{"formula": "adlayer of cod on Al/Cu-terminated θ-CuAl2(101)", "case": "1.88 nm² cell, cod: 1,5-cyclooctadiene", "xc": "rev-vdW-DF2", "remark": "not checked against measurements", "E_ads per adsorbate at 0.5 nm⁻² (average, negative = bound) [eV]": -0.53, "E_ads per adsorbate at 1.6 nm⁻² (average, negative = bound) [eV]": -0.70, "E_ads per adsorbate at 2.1 nm⁻² (average, negative = bound) [eV]": -0.72, "E_ads per adsorbate at 3.2 nm⁻² (average, negative = bound) [eV]": -0.62}
{"formula": "MoO₃-covered Mo(321)", "case": "simulation cell of 1.11 nm² in the surface plane", "xc": "r²SCAN+rVV10//rev-vdW-DF2", "remark": "not checked against measurements; at best metastable in rev-vdW-DF2; lies above a mixture of thinner and denser layers in rev-vdW-DF2", "E_ads per adsorbate at 1.8 nm⁻² (average, negative = bound) [eV]": -8.02, "E_ads per adsorbate at 2.7 nm⁻² (average, negative = bound) [eV]": -8.12}